Computed values

Calculations on Sc2MgPd4Ga (#123) with r2SCAN meta-GGA yield a Sc-3d N(EF) per eV per Sc atom of 0.73, a Pd-4d N(EF) per eV per Pd atom of 0.21, a Ga-4s N(EF) per eV per Ga atom of 0.066 and a Ga-4p N(EF) per eV per Ga atom of 0.55. Calculations on ScMgNi4 (#216) with r2SCAN meta-GGA yield a Sc-3d N(EF) per eV per Sc atom of 0.26 and a Ni-3d N(EF) per eV per Ni atom of 0.76. With r2SCAN meta-GGA, we obtain for CrCoAl12 (#38) a Cr-3d N(EF) per eV per Cr atom of 0.57, a Co-3d N(EF) per eV per Co atom of 0.31 and an Al-3p N(EF) per eV per Al atom of 0.13. With r2SCAN meta-GGA, we obtain for BaNi2Sn2 (#12) a Ba-5d N(EF) per eV per Ba atom of 0.36, a Ni-3d N(EF) per eV per Ni atom of 0.54, a Sn-5s N(EF) per eV per Sn atom of 0.047 and a Sn-5p N(EF) per eV per Sn atom of 0.45. Calculations on VCrRuGa (#216) with r2SCAN meta-GGA yield a V-3d N(EF) per eV per V atom of 0.70, a Cr-3d N(EF) per eV per Cr atom of 0.73, a Ru-4d N(EF) per eV per Ru atom of 0.54, a Ga-4s N(EF) per eV per Ga atom of 0.046 and a Ga-4p N(EF) per eV per Ga atom of 0.10. With r2SCAN meta-GGA, we obtain for Mg3Au2Zn2 (#65) an Au-5d N(EF) per eV per Au atom of 0.056 and a Zn-3d N(EF) per eV per Zn atom of 0.005. With r2SCAN meta-GGA, we obtain for BaAu (Cmcm) a Ba-5d N(EF) per eV per Ba atom of 0.97 and an Au-5d N(EF) per eV per Au atom of 0.037. With r2SCAN+U, we obtain for Nb9WO25 (#5) a Nb-4d N(EF) per eV per Nb atom of 0.53, a W-5d N(EF) per eV per W atom of 0.034 and an O-2p N(EF) per eV per O atom of 0.009. With r2SCAN meta-GGA, we obtain for PdAg (#59) a Pd-4d N(EF) per eV per Pd atom of 0.45 and an Ag-4d N(EF) per eV per Ag atom of 0.043. With r2SCAN+rVV10, we obtain for Cu5Al2Te7 (C2) a Cu-3d N(EF) per eV per Cu atom of 0.41, an Al-3p N(EF) per eV per Al atom of 0.073, a Te-5s N(EF) per eV per Te atom of 0.011 and a Te-5p N(EF) per eV per Te atom of 0.67. With r2SCAN meta-GGA, we obtain for Mn24Al5 (I-43m) a Mn-3d N(EF) per eV per Mn atom of 0.54 and an Al-3p N(EF) per eV per Al atom of 0.18. Calculations on Zr3Zn3N (#227) with r2SCAN meta-GGA yield a Zr-4d N(EF) per eV per Zr atom of 0.99, a Zn-3d N(EF) per eV per Zn atom of 0.016 and a N-2p N(EF) per eV per N atom of 0.060. Calculations on YCu4P2 (#136) with r2SCAN meta-GGA yield an Y-4d N(EF) per eV per Y atom of 0.58, a Cu-3d N(EF) per eV per Cu atom of 0.075 and a P-3p N(EF) per eV per P atom of 0.15. Calculations on ScAl5 (#65) with r2SCAN meta-GGA yield a Sc-3d N(EF) per eV per Sc atom of 0.45 and an Al-3p N(EF) per eV per Al atom of 0.19. Calculations on PrMn7O12 (R-3) with r2SCAN+U yield a Pr-5d N(EF) per eV per Pr atom of 0.010, a Mn-3d N(EF) per eV per Mn atom of 0.16 and an O-2p N(EF) per eV per O atom of 0.070. With r2SCAN meta-GGA, we obtain for Ti2Fe2CoIrGa2 (#115) a Ti-3d N(EF) per eV per Ti atom of 0.035, a Fe-3d N(EF) per eV per Fe atom of 0.097, a Co-3d N(EF) per eV per Co atom of 0.16, an Ir-5d N(EF) per eV per Ir atom of 0.010, a Ga-4s N(EF) per eV per Ga atom of 0.00 and a Ga-4p N(EF) per eV per Ga atom of 0.008. Calculations on InSbS2 (#166) with r2SCAN+rVV10 yield an In-5s N(EF) per eV per In atom of 0.014, an In-5p N(EF) per eV per In atom of 0.009, a Sb-5s N(EF) per eV per Sb atom of 0.022, a Sb-5p N(EF) per eV per Sb atom of 0.48 and a S-3p N(EF) per eV per S atom of 0.023. Calculations on Pd5Cu2Au (#139) with r2SCAN meta-GGA yield a Pd-4d N(EF) per eV per Pd atom of 0.97, a Cu-3d N(EF) per eV per Cu atom of 0.14 and an Au-5d N(EF) per eV per Au atom of 0.30. With r2SCAN meta-GGA, we obtain for Zr4TiCu (P4/mmm) a Zr-4d N(EF) per eV per Zr atom of 0.82, a Ti-3d N(EF) per eV per Ti atom of 1.29 and a Cu-3d N(EF) per eV per Cu atom of 0.096. With r2SCAN meta-GGA, we obtain for RhCuZnGa (#47) a Rh-4d N(EF) per eV per Rh atom of 0.83, a Cu-3d N(EF) per eV per Cu atom of 0.18, a Zn-3d N(EF) per eV per Zn atom of 0.020, a Ga-4s N(EF) per eV per Ga atom of 0.063 and a Ga-4p N(EF) per eV per Ga atom of 0.55. Calculations on CaGaSi (#109) with r2SCAN meta-GGA yield a Ca-3d N(EF) per eV per Ca atom of 0.40, a Ga-4s N(EF) per eV per Ga atom of 0.049, a Ga-4p N(EF) per eV per Ga atom of 0.28 and a Si-3p N(EF) per eV per Si atom of 0.22. Calculations on Sr2Zn3SnGe4 (#115) with r2SCAN meta-GGA yield a Sr-4d N(EF) per eV per Sr atom of 0.15, a Zn-3d N(EF) per eV per Zn atom of 0.009, a Sn-5s N(EF) per eV per Sn atom of 0.10, a Sn-5p N(EF) per eV per Sn atom of 0.23, a Ge-4s N(EF) per eV per Ge atom of 0.045 and a Ge-4p N(EF) per eV per Ge atom of 0.25. With r2SCAN meta-GGA, we obtain for HgPu2O2 (#139) a Hg-5d N(EF) per eV per Hg atom of 0.015, a Pu-6d N(EF) per eV per Pu atom of 0.30, a Pu-5f N(EF) per eV per Pu atom of 1.30 and an O-2p N(EF) per eV per O atom of 0.042. Calculations on Nb3Ni6Al2 (#229) with r2SCAN meta-GGA yield a Nb-4d N(EF) per eV per Nb atom of 1.21, a Ni-3d N(EF) per eV per Ni atom of 0.69 and an Al-3p N(EF) per eV per Al atom of 0.31. Calculations on RhIrCu (P4/nmm) with r2SCAN meta-GGA yield a Rh-4d N(EF) per eV per Rh atom of 1.18, an Ir-5d N(EF) per eV per Ir atom of 0.86 and a Cu-3d N(EF) per eV per Cu atom of 0.24. With r2SCAN+rVV10, we obtain for Sr6Sb2AsSe (#14) a Sr-4d N(EF) per eV per Sr atom of 0.24, a Sb-5s N(EF) per eV per Sb atom of 0.008, a Sb-5p N(EF) per eV per Sb atom of 0.064, an As-4s N(EF) per eV per As atom of 0.005, an As-4p N(EF) per eV per As atom of 0.029 and a Se-4p N(EF) per eV per Se atom of 0.016. With r2SCAN meta-GGA, we obtain for Ca3NiAu (#12) a Ca-3d N(EF) per eV per Ca atom of 0.47, a Ni-3d N(EF) per eV per Ni atom of 0.60 and an Au-5d N(EF) per eV per Au atom of 0.028. With r2SCAN meta-GGA, we obtain for Ba3Ag4In2 (#12) a Ba-5d N(EF) per eV per Ba atom of 0.77, an Ag-4d N(EF) per eV per Ag atom of 0.041, an In-5s N(EF) per eV per In atom of 0.047 and an In-5p N(EF) per eV per In atom of 1.11. With r2SCAN meta-GGA, we obtain for CaIr3Ga2 (P6/mmm) a Ca-3d N(EF) per eV per Ca atom of 0.20, an Ir-5d N(EF) per eV per Ir atom of 0.76, a Ga-4s N(EF) per eV per Ga atom of 0.059 and a Ga-4p N(EF) per eV per Ga atom of 0.36. Calculations on NiPtSi2 (P21/m) with r2SCAN meta-GGA yield a Ni-3d N(EF) per eV per Ni atom of 0.50, a Pt-5d N(EF) per eV per Pt atom of 0.16 and a Si-3p N(EF) per eV per Si atom of 0.23. Calculations on SrPdAu2 (#166) with r2SCAN meta-GGA yield a Sr-4d N(EF) per eV per Sr atom of 0.27, a Pd-4d N(EF) per eV per Pd atom of 0.18 and an Au-5d N(EF) per eV per Au atom of 0.072. With r2SCAN meta-GGA, we obtain for SrCuAl3 (#107) a Sr-4d N(EF) per eV per Sr atom of 0.41, a Cu-3d N(EF) per eV per Cu atom of 0.079 and an Al-3p N(EF) per eV per Al atom of 0.32.